Hf3GeO8 [C2/m] | MACE-MPA-0+D3(BJ) (machine-learned potential) | ΔHf -3.2 eV per atom
ordered Sn0.125Si0.875 [P3m1] | PET-OMat-S (machine-learned potential) | ΔHf 0.1 eV per atom
θ-aluminium oxide [C2/m] | DFT (PBEsol) | shortest O–neighbor distance in the first coordination shell 1.762 Å | maximum first-shell bond length around oxygen 2.000 Å
bcc iron [Im-3m] | DFT (PBE) | total magnetic moment per atom 2.2 Bohr magnetons per atom; vs observed: saturation moment per atom 2.2 μB (bulk)
Ga6AlAs6Sb [Cm], pressure: 4 GPa | PET-MAD-S 1.6 (machine-learned potential) | cell volume per atom 22 A^3/atom
ordered W0.5Mo0.5Te2 [P-6m2], pressure: 1 GPa | rev-vdW-DF2 | cell volume per atom 25 A^3/atom
HgCdSeTe [R3m] | PET-MAD-S 1.6+D3(BJ) (machine-learned potential) | wavenumber of the lowest-lying optical phonon at the Brillouin zone centre (negative if imaginary) 23.79 cm^-1
PbSi5Ge6 [C2] | PET-OMAD-S (machine-learned potential) | Voigt–Reuss–Hill shear modulus 36.00 GPa | VRH Young's modulus 91.80 GPa | Hill-averaged Poisson ratio 0.275 | polycrystalline longitudinal elastic wave velocity vl 4.916 km s⁻¹ | transverse elastic wave velocity in the polycrystal 2.738 km s⁻¹ | θD from the mean sound velocity 321.2 K
ordered Sn0.5Si0.5O2 [C2221] | SevenNet-l3i5+D3(BJ) (machine-learned potential) | θD from the mean sound velocity 261.5 K
Bi2TiAlO6 [I4/m], pressure: 12 GPa | DFT-LDA | near-Fermi-level density of states (DOS, window half-width ≈ 0.2 eV) 0.322 states/eV per atom
CdHgCl2Br2 [P21/m], +1.6% strain applied along the [010] axis | HSE06@PBE | calculated band gap 3.2 eV
HfMoS2Te2 [P3m1] | rev-vdW-DF2 | cell volume per atom 23 A^3/atom
Mg4SSeTe2 [Amm2] | DFT (PBEsol) | cell volume per atom 28 A^3/atom
AuIn2 [R3m], -1.5% strain applied along the [0001] axis | PET-OMAD-S (machine-learned potential) | strain energy per atom 0.809 meV/atom | σ (uniaxial, tension positive) -0.662 GPa
CdZnSSe [P3m1] | DFT (PBEsol) | bulk modulus K 60 GPa
PbCd5Se6 [P3m1], +2.4% biaxial strain in the (0001) plane | DFT (PBE) | a-axis length 4.516 Å | length of lattice vector c 21.91 Å | density ρ 5.335 g/cc | mean nearest-neighbor separation 2.733 Å | shortest Pb–neighbor distance in the first coordination shell 2.924 Å | maximum first-shell bond length around lead 3.117 Å
Ru2CoCu [Pmmm], -1.5% (001) biaxial strain | DFT (PBEsol) (remark: doubtful) | cell volume per atom 12 A^3/atom
MoTiN2 [C2] | PET-OMat-S (machine-learned potential) | wavenumber of the lowest-lying optical phonon at the Brillouin zone centre (negative if imaginary) -173.7 cm^-1
half-Heusler HfPdSn [F-43m] | optB88-vdW | Hill-averaged Poisson ratio 0.302 | polycrystalline longitudinal elastic wave velocity vl 4.331 km s⁻¹ | transverse elastic wave velocity in the polycrystal 2.305 km s⁻¹ | θD from the mean sound velocity 274.9 K
Rb2YCuCl6 [Fm-3m] | DFT (PBEsol) | cell volume per atom 26 A^3/atom
ordered Ta0.5Nb0.5W [F-43m], pressure: 3 GPa | PET-OMAD-S (machine-learned potential) | wavenumber of the lowest-lying optical phonon at the Brillouin zone centre (negative if imaginary) 149.4 cm^-1
Mg2Zn2Se3Te [Cm] | PBEsol+D3(BJ) | electron effective mass m* 0.14 mₑ
InGa2Al3Sb6 [P31m] | DFT (PBE) | calculated minimum direct band gap 0.193 eV
PbSn4S5 [I4/mmm] | PET-OMAD-S (machine-learned potential) | wavenumber of the lowest-lying optical phonon at the Brillouin zone centre (negative if imaginary) 11.43 cm^-1